formula; symmetry; case; theory; near-Fermi-level density of states (DOS, window half-width ≈ 0.2 eV) [states/eV per atom]
D023 zirconium trialuminide; I4/mmm, no. 139; (1 0 0)-oriented surface, t_film = 8.0 Å; DFT-PBE; 0.514
tungsten cobalt boride WCoB; Pnma, no. 62; (0 0 1)-oriented surface, t_film = 6.6 Å; DFT-PBE; 0.873